formula & space group & case & functional & result & lab value \\
\hline
Cu$_6$InP$_3$ & Pmm2 & - & r2SCAN+rVV10 & density 6.40 g cm⁻³; formation energy with respect to competing phases 70 meV atom⁻¹; cohesive energy per atom 3.88 eV/atom; DOS at the Fermi level 0.37 per eV per atom & - \\
SrYAlTiO$_6$ & P2$_1$ & - & r2SCAN meta-GGA & density 5.22 g cm⁻³; formation energy with respect to competing phases 26 meV atom⁻¹; cohesive energy per atom 6.64 eV/atom & - \\
Pt2Au2IrO5 & Pmn21 & - & r2SCAN meta-GGA & density 13.96 g cm⁻³; formation energy with respect to competing phases 78 meV atom⁻¹; cohesive energy per atom 4.46 eV/atom; DOS at the Fermi level 0.35 per eV per atom & - \\
YAl$_3$N$_4$ & P3m1 & - & r2SCAN meta-GGA & density 3.99 g cm⁻³; formation energy with respect to competing phases 216 meV atom⁻¹; cohesive energy per atom 5.75 eV/atom & - \\
Sn$_2$MoO$_7$ & P2$_1$/c & - & r2SCAN+rVV10 & density 6.28 g cm⁻³; formation energy with respect to competing phases 39 meV atom⁻¹; cohesive energy per atom 5.26 eV/atom & - \\
CdGa$_2$SnP$_4$ & I$\bar{4}$ & - & r2SCAN meta-GGA & density 4.53 g cm⁻³; formation energy with respect to competing phases 22 meV atom⁻¹; cohesive energy per atom 3.27 eV/atom & - \\
Rh$_4$Zn$_3$Ge & Im$\bar{3}$m & - & r2SCAN meta-GGA & density 10.61 g cm⁻³; formation energy with respect to competing phases 18 meV atom⁻¹; cohesive energy per atom 4.30 eV/atom; DOS at the Fermi level 0.29 per eV per atom & - \\
titanium difluoride & P4$_2$/mnm & - & r2SCAN meta-GGA & density 3.63 g cm⁻³; formation energy with respect to competing phases 125 meV atom⁻¹; cohesive energy per atom 5.29 eV/atom & TiF2 (phase not stated): density 3.79 g/cm³ (powder, 298 K) \\
K$_7$Ba$_2$Ta$_3$Se$_{15}$ & P2$_1$ & - & rev-vdW-DF2 & density 5.10 g cm⁻³; formation energy with respect to competing phases 32 meV atom⁻¹ & - \\
silver aluminate & Fmmm & - & r2SCAN meta-GGA & density 4.57 g cm⁻³; formation energy with respect to competing phases 195 meV atom⁻¹; cohesive energy per atom 5.02 eV/atom & - \\
TaPtTe$_3$ & P2$_1$/m & - & r2SCAN+rVV10 & density 9.47 g cm⁻³; formation energy with respect to competing phases 82 meV atom⁻¹; cohesive energy per atom 4.78 eV/atom; DOS at the Fermi level 0.53 per eV per atom & - \\
PdAgGa$_2$ & Pmc2$_1$ & - & r2SCAN meta-GGA & density 8.88 g cm⁻³; formation energy with respect to competing phases 40 meV atom⁻¹; cohesive energy per atom 3.47 eV/atom; DOS at the Fermi level 0.26 per eV per atom & - \\
TaNF2 & P21/c & - & r2SCAN+rVV10 & density 8.22 g cm⁻³; formation energy with respect to competing phases 3 meV atom⁻¹; cohesive energy per atom 6.34 eV/atom & - \\
Pa2SbTe & P63/mmc & - & r2SCAN+rVV10 & density 10.13 g cm⁻³; cohesive energy per atom 5.40 eV/atom; DOS at the Fermi level 1.015 per eV per atom & - \\
BePtSe₃ & Pnma & - & r2SCAN+rVV10 & density 7.54 g cm⁻³; formation energy with respect to competing phases 39 meV atom⁻¹; cohesive energy per atom 4.23 eV/atom; DOS at the Fermi level 0.04 per eV per atom & - \\
Ni$_8$Pt & I4/mmm & - & r2SCAN meta-GGA & density 11.02 g cm⁻³; formation energy with respect to competing phases 8 meV atom⁻¹; cohesive energy per atom 4.80 eV/atom; DOS at the Fermi level 1.19 per eV per atom & - \\
CaGd$_2$O$_4$ & Fd$\bar{3}$m & - & r2SCAN meta-GGA & density 6.03 g cm⁻³; formation energy with respect to competing phases 78 meV atom⁻¹; cohesive energy per atom 6.57 eV/atom & - \\
Fe$_2$TiSi & Fm$\bar{3}$m & - & r2SCAN meta-GGA & density 6.94 g cm⁻³; formation energy with respect to competing phases -36 meV atom⁻¹; cohesive energy per atom 5.19 eV/atom & - \\
CsAlSn$_4$S$_{10}$ & P$\bar{1}$ & - & r2SCAN+rVV10 & density 3.84 g cm⁻³; formation energy with respect to competing phases 12 meV atom⁻¹; cohesive energy per atom 3.84 eV/atom & - \\
LaTiVO$_6$ & P$\bar{1}$ & no spin & r2SCAN meta-GGA & density 4.37 g cm⁻³; cohesive energy per atom 6.57 eV/atom & - \\
Sc$_2$WO$_5$ & P2$_1$/c & - & r2SCAN meta-GGA & density 6.69 g cm⁻³; formation energy with respect to competing phases 70 meV atom⁻¹; cohesive energy per atom 6.92 eV/atom; DOS at the Fermi level 0.07 per eV per atom & - \\
K$_5$AgO$_2$S & P4/mmm & - & r2SCAN+rVV10 & density 2.51 g cm⁻³; formation energy with respect to competing phases 33 meV atom⁻¹; cohesive energy per atom 2.99 eV/atom & - \\
La$_2$MgPtSe$_5$ & Pnma & - & r2SCAN+rVV10 & density 7.00 g cm⁻³; formation energy with respect to competing phases 16 meV atom⁻¹; cohesive energy per atom 5.03 eV/atom & - \\
Rb2Cr2Te2S & P2/m & - & r2SCAN+rVV10 & density 4.55 g cm⁻³; formation energy with respect to competing phases 81 meV atom⁻¹; cohesive energy per atom 3.30 eV/atom & - \\